Simulation summary

Ba₂CaF₈ (Cm) by r2SCAN => volume per atom 15 Å3/atom